Computed values

According to HSE06, Ag2SrS2 (space group I41/amd, #141) (+2% strain applied along the [110] axis) has an average transverse strain of -0.559 %.
At the r²SCAN level, ordered In0.5Al0.5N (space group P3m1, #156) (+0.75% strain applied along the [0001] axis) shows an average transverse strain of -0.198 %.
At the r²SCAN level, Cd4MgS2Se3 (space group R3m, #160) (-1.5% strain applied along the [0001] axis) shows an average transverse strain of 0.463 %.
At the r²SCAN level, tantalum phosphide (space group I41md, #109) (-3.6% strain applied along the [001] axis) shows an average transverse strain of 0.938 %.
According to r²SCAN, Al2InP3 (space group I-4m2, #119) (+2% strain applied along the [001] axis) has an average transverse strain of -0.651 %.
At the r²SCAN level, silicon ditelluride (space group I-42d, #122) (+1.6% strain applied along the [001] axis) shows an average transverse strain of -0.792 %.
At the r²SCAN level, Ga3InPAs3 (space group R3m, #160) (+2% strain applied along the [1-100] axis) shows an average transverse strain of -0.441 %.
At the r²SCAN level, SnGe4SSe4 (space group R3m, #160) (-3% strain applied along the [0001] axis) shows an average transverse strain of 0.600 %.
According to r²SCAN, TiSi3C4 (space group P3m1, #156) (+0.8% strain applied along the [0001] axis) has an average transverse strain of -0.112 %.
At the r²SCAN level, Al2Ru (space group I4/mmm, #139) (+1.5% strain applied along the [001] axis) shows an average transverse strain of -0.406 %.
According to r²SCAN, Ir3Co2Ti3 (space group P-62m, #189) (-2.4% strain applied along the [0001] axis) has an average transverse strain of 0.597 %.
According to r²SCAN, MoWSi2C4 (space group P3m1, #156) (-1% strain applied along the [0001] axis) has an average transverse strain of 0.290 %.
At the r2SCAN+D3(BJ) level, Pt2Se3Te (space group P3m1) (-2% uniaxial strain along [1-100]) shows an average transverse strain of 1.127 %.
At the r²SCAN level, NiCu3Ag2 (space group P-3m1) (+1% uniaxial strain along [0001]) shows an average transverse strain of -0.286 %.
According to r²SCAN, Si5C3 (space group R3m, #160) (+1% strain applied along the [0001] axis) has an average transverse strain of -0.142 %.
According to r2SCAN+D3(BJ), ordered Ga0.875Al0.125S (space group P3m1, #156) (+1% strain applied along the [11-20] axis) has an average transverse strain of -0.228 %.
At the HSE06 level, AuIrS2 (space group R-3m) (-2% uniaxial strain along [0001]) shows an average transverse strain of 0.772 %.
At the r²SCAN level, RhMnHf2 (space group P4/mmm, #123) (-0.8% strain applied along the [110] axis) shows an average transverse strain of 0.254 %.
According to r²SCAN, Al2PBi (space group I-42d, #122) (+3% strain applied along the [001] axis) has an average transverse strain of -0.951 %.
According to r²SCAN, BaCu3O4 (space group Cmmm) (+4.5% uniaxial strain along [001]) has an average transverse strain of -0.348 %.
At the r²SCAN level, Sc3Cu2Zn (space group P4/mmm) (+1% uniaxial strain along [110]) shows an average transverse strain of -0.272 %.
According to r²SCAN, Ga2In3P3Sb2 (space group R3m, #160) (+2% strain applied along the [1-100] axis) has an average transverse strain of -0.473 %.
At the r²SCAN level, Sr4ZnIn (space group P4/mmm) (+1.2% uniaxial strain along [001]) shows an average transverse strain of -0.324 %.
At the HSE06 level, silicon carbide (space group P3m1, #156) (+1.5% strain applied along the [11-20] axis) shows an average transverse strain of -0.221 %.
According to r²SCAN, TiSiC2 (space group R3m, #160) (-1% strain applied along the [0001] axis) has an average transverse strain of 0.215 %.
At the r²SCAN level, Sn2Mg2Sr (space group I4/mmm, #139) (+2.4% strain applied along the [110] axis) shows an average transverse strain of -0.690 %.
At the r²SCAN level, HgCd3S2Te2 (space group P3m1, #156) (-1% strain applied along the [0001] axis) shows an average transverse strain of 0.313 %.
At the r²SCAN level, AlSiP (space group P3m1, #156) (-3% strain applied along the [0001] axis) shows an average transverse strain of 0.602 %.
According to r²SCAN, scheelite calcium tungstate (+1% strain applied along the [001] axis) has an average transverse strain of -0.210 %.
At the r2SCAN+D3(BJ) level, Ti4S5Te3 (space group P3m1) (+1.2% uniaxial strain along [11-20]) shows an average transverse strain of -0.293 %.
According to HSE06, Ga4InP3As2 (space group R3m, #160) (+1% strain applied along the [11-20] axis) has an average transverse strain of -0.228 %.
According to r2SCAN+D3(BJ), γ-InSe (space group R3m) (+1.5% uniaxial strain along [1-100]) has an average transverse strain of -0.419 %.